Calculations on one impact of a neutral 50 eV Ar atom on clean Mo(110) surface (approach at 55° from perpendicular, extrapolated incoming path passing two first-layer Mo atoms at 1.28 and 1.59 Å, target temperature 0 K, depth increasing inward from the highest host atom) with r²SCAN molecular dynamics (remark: one trajectory, not a mean) yield a kinetic energy of the slab (at 104.7 fs) of 1.93 eV and a kinetic energy of the slab (at 146.3 fs) of 3.01 eV.
Calculations on one impact of a neutral 25 eV Ar atom on fluorinated monoclinic HfO2(-111), with 18.3 F per nm², after adding 3.1 HF per nm² (normal incidence aimed 1.60 Å from one F and 0.76 Å from another, these lying 2.5 Å and 3.6 Å below the top respectively, slab at 0 K, host's highest atom as depth zero with negative values above it) with r²SCAN molecular dynamics (remark: the total energy wasn't well conserved; one trajectory, not a mean) yield a kinetic energy of the slab (at 1.2 fs) of 0.00 eV, a kinetic energy of the slab (at 7.1 fs) of 0.00 eV, a kinetic energy of the slab (at 13 fs) of 0.00 eV, a kinetic energy of the slab (at 18.9 fs) of 0.01 eV, a kinetic energy of the slab (at 24.9 fs) of 0.04 eV and a kinetic energy of the slab (at 30.8 fs) of 0.07 eV.
Calculations on one impact of a neutral 50 eV Ar atom on β-Si3N4(0001), bare and reconstructed (polar angle 75° from the surface normal, flight line 1.55 Å from N 0.5 Å down from the top and 1.64 Å from Si 0.9 Å down from the top, slab temperature 0 K, depth = distance below the highest host atom, negative if above) with r²SCAN molecular dynamics (remark: one trajectory, not a mean) yield a kinetic energy of the slab (at 25.9 fs) of 0.00 eV, a kinetic energy of the slab (at 30.1 fs) of 0.00 eV, a kinetic energy of the slab (at 52 fs) of 1.43 eV, a kinetic energy of the slab (at 74 fs) of 4.45 eV, a kinetic energy of the slab (at 97.4 fs) of 3.40 eV and a kinetic energy of the slab (at 125.3 fs) of 4.31 eV.
With r²SCAN molecular dynamics, we obtain for one impact of a neutral 50 eV Ar atom on α-quartz SiO2(0001) hydroxylated with 9.7 geminal silanols per nm² (incident along the normal, aimed at a point 0.1 Å from the highest Si atom, on a line that passes 1.36 Å from O at the top and 1.42 Å from O 0.2 Å below the top, slab at 0 K, depths below the host's highest atom, negative above it) (remark: the total energy wasn't well conserved; one trajectory, not a mean) a kinetic energy of the slab (at 190.4 fs) of 16.96 eV and a kinetic energy of the slab (at 392.1 fs) of 10.31 eV.